Computed values

DFT-r2SCAN run on orthorhombic VHfO₄(010) slab (#65), slab thickness = 6.6 Å finished: mean distance to the closest neighbouring atom = 1.905 angstrom, z_max − z_min of the slab's atomic positions = 5.865 angstrom, minimum atomic pair distance r_min = 1.815 angstrom
DFT-PBE run on tetragonal NbTaMgO₆(100) slab (#102), slab thickness = 9.5 Å finished: mean distance to the closest neighbouring atom = 1.922 angstrom, z_max − z_min of the slab's atomic positions = 9.319 angstrom, minimum atomic pair distance r_min = 1.796 angstrom
DFT-PBEsol run on hexagonal MoHfN₂(112̄0) slab (#187), slab thickness = 8.9 Å finished: mean distance to the closest neighbouring atom = 2.096 angstrom, z_max − z_min of the slab's atomic positions = 7.544 angstrom, minimum atomic pair distance r_min = 2.028 angstrom
DFT (LDA) run on HgPd, slab cut parallel to the (110) plane, thickness ≈ 11 Å, In substituted for the outermost Hg finished: mean distance to the closest neighbouring atom = 2.787 angstrom, out-of-plane distance between the outermost atoms = 8.783 angstrom, distance from a substituent to the closest unsubstituted atom of the slab = 2.819 angstrom
DFT-PBE run on rock-salt LaSe(001) slab (#225), slab thickness = 15.3 Å finished: mean distance to the closest neighbouring atom = 3.002 angstrom, z_max − z_min of the slab's atomic positions = 12.60 angstrom, minimum atomic pair distance r_min = 2.925 angstrom
DFT-PBE run on rock-salt HfC(001) slab, slab thickness = 7.0 Å finished: mean distance to the closest neighbouring atom = 2.276 angstrom, z_max − z_min of the slab's atomic positions = 4.627 angstrom, minimum atomic pair distance r_min = 2.237 angstrom
DFT-PBEsol run on rhombohedral Nb₂CN(101̄0) slab (#166), slab thickness = 4.5 Å finished: mean distance to the closest neighbouring atom = 2.026 angstrom, z_max − z_min of the slab's atomic positions = 3.542 angstrom, minimum atomic pair distance r_min = 1.975 angstrom
DFT-PBEsol run on rock-salt TiN(110) slab, slab thickness = 7.4 Å finished: mean distance to the closest neighbouring atom = 2.011 angstrom, z_max − z_min of the slab's atomic positions = 5.882 angstrom, minimum atomic pair distance r_min = 1.966 angstrom
DFT-PBEsol run on PdTe2 (P-3m1), (11-20) surface, 8.1 Å film finished: mean distance to the closest neighbouring atom = 2.641 angstrom, z_max − z_min of the slab's atomic positions = 6.141 angstrom, minimum atomic pair distance r_min = 2.635 angstrom
DFT-PBE run on orthorhombic PdNa₂As₂(100) slab (#63), slab thickness = 6.0 Å finished: mean distance to the closest neighbouring atom = 2.660 angstrom, z_max − z_min of the slab's atomic positions = 3.401 angstrom, minimum atomic pair distance r_min = 2.443 angstrom
DFT-PBEsol run on Au2O3 (Fdd2), (010) surface, 9.6 Å film finished: mean distance to the closest neighbouring atom = 1.993 angstrom, z_max − z_min of the slab's atomic positions = 8.478 angstrom, minimum atomic pair distance r_min = 1.968 angstrom
DFT-PBE run on orthorhombic Mg₆SiSnGe(100) slab (#44), slab thickness = 4.6 Å finished: mean distance to the closest neighbouring atom = 2.721 angstrom, z_max − z_min of the slab's atomic positions = 3.224 angstrom, minimum atomic pair distance r_min = 2.681 angstrom
DFT-PBEsol run on rhombohedral ordered Hg₀.₅Zn₀.₅Te(112̄0) slab (#160), slab thickness = 4.4 Å finished: mean distance to the closest neighbouring atom = 2.610 angstrom, z_max − z_min of the slab's atomic positions = 2.929 angstrom, minimum atomic pair distance r_min = 2.555 angstrom
DFT-PBEsol run on TiGeO4 (Cmmm), (010) surface, 9.6 Å film finished: mean distance to the closest neighbouring atom = 1.881 angstrom, z_max − z_min of the slab's atomic positions = 8.926 angstrom, minimum atomic pair distance r_min = 1.812 angstrom
DFT-PBE run on In, slab cut parallel to the (001) plane, thickness ≈ 12 Å, Sc substituted for the outermost In finished: mean distance to the closest neighbouring atom = 3.021 angstrom, out-of-plane distance between the outermost atoms = 8.137 angstrom, distance from a substituent to the closest unsubstituted atom of the slab = 2.976 angstrom
DFT-PBEsol run on monoclinic NiPtGe₂(010) slab (#11), slab thickness = 3.6 Å finished: mean distance to the closest neighbouring atom = 2.415 angstrom, z_max − z_min of the slab's atomic positions = 2.735 angstrom, minimum atomic pair distance r_min = 2.384 angstrom
DFT-PBEsol run on rhombohedral BAlNP(112̄0) slab (#160), slab thickness = 6.3 Å finished: mean distance to the closest neighbouring atom = 1.694 angstrom, z_max − z_min of the slab's atomic positions = 5.237 angstrom, minimum atomic pair distance r_min = 1.425 angstrom
DFT-PBE run on TaW (Cmmm), (010) surface, 9.2 Å film finished: mean distance to the closest neighbouring atom = 2.747 angstrom, z_max − z_min of the slab's atomic positions = 6.962 angstrom, minimum atomic pair distance r_min = 2.696 angstrom
DFT-PBEsol run on trigonal Ge₃SSeTe(112̄0) slab (#156), slab thickness = 5.9 Å finished: mean distance to the closest neighbouring atom = 2.479 angstrom, z_max − z_min of the slab's atomic positions = 4.124 angstrom, minimum atomic pair distance r_min = 2.228 angstrom
PBE+D3(BJ) run on monoclinic ZrHf₂S₅Se (#8), two-dimensional structure, number of layers: 1 finished: mean distance to the closest neighbouring atom = 2.553 angstrom, out-of-plane distance between the outermost atoms = 3.114 angstrom, lattice parameter a = 3.643 angstrom, cell parameter along the b axis = 18.91 angstrom
DFT-PBEsol run on tetragonal GaMnNi₂(100) slab (#139), slab thickness = 3.7 Å finished: mean distance to the closest neighbouring atom = 2.409 angstrom, z_max − z_min of the slab's atomic positions = 2.216 angstrom, minimum atomic pair distance r_min = 2.405 angstrom
DFT-PBE run on rhombohedral Si₂CGe(112̄0) slab (#160), slab thickness = 5.1 Å finished: mean distance to the closest neighbouring atom = 2.008 angstrom, z_max − z_min of the slab's atomic positions = 4.777 angstrom, minimum atomic pair distance r_min = 1.812 angstrom
DFT-PBEsol run on rock-salt HfN(001) slab, slab thickness = 6.7 Å finished: mean distance to the closest neighbouring atom = 2.195 angstrom, z_max − z_min of the slab's atomic positions = 4.699 angstrom, minimum atomic pair distance r_min = 2.129 angstrom
DFT-PBE run on AlCu, slab cut parallel to the (110) plane, thickness ≈ 10 Å, Au substituted for the outermost Al finished: mean distance to the closest neighbouring atom = 2.572 angstrom, out-of-plane distance between the outermost atoms = 8.025 angstrom, distance from a substituent to the closest unsubstituted atom of the slab = 2.628 angstrom